Simulation summary

| Formula | Space group | Method | Hill-averaged shear modulus G_H [GPa] | Young's modulus E in the Hill approximation [GPa] | Elastic stiffness constant C11 [GPa] | Elastic stiffness constant C12 [GPa] | Elastic stiffness constant C13 [GPa] | Elastic stiffness constant C33 [GPa] |
|---|---|---|---|---|---|---|---|---|
| CuAsN2 | I-42d, no. 122 | PET-OMAD-S (machine-learned potential) | 63.45 | 168.3 | 215.6 | 149.7 | 127.7 | 213.1 |